At the SevenNet-l3i5 (machine-learned potential) level, the orthorhombic Sn2LaLi (100) surface [Cmcm, orthorhombic] (11.3 Å film) shows a surface energy per unit area of 0.50 J/m2.
According to r2SCAN, the (001) surface of RaPo [Fm-3m] (14.6 Å film) has a surface energy per unit area of 0.26 J/m2.
According to PBEsol, the orthorhombic MgTe2 (010) surface [Pnnm, orthorhombic] (7.0 Å film) has a surface energy per unit area of 0.32 J/m2.
According to PBEsol, the rhombohedral Sc2SbTe (11-20) surface [R3m, rhombohedral] (4.0 Å film) has a surface energy per unit area of 0.83 J/m2.
At the r2SCAN level, the (010) surface of MnPdTe4 [C2/m] (6.0 Å film) shows a surface energy per unit area of 0.50 J/m2.
According to PET-MAD-S 1.6 (machine-learned potential), the (11-20) surface of ScInTe2 [R-3m] (10.4 Å film) has a surface energy per unit area of 0.47 J/m2.
At the PBEsol level, the hexagonal In3Au2 (0001) surface [P6_3/mmc, hexagonal] (19.9 Å film) shows a surface energy per unit area of 0.74 J/m2.
According to EAM (force field), the orthorhombic AlCo2Zr2 (100) surface [Immm, orthorhombic] (8.0 Å film) has a surface energy per unit area of 1.58 J/m2.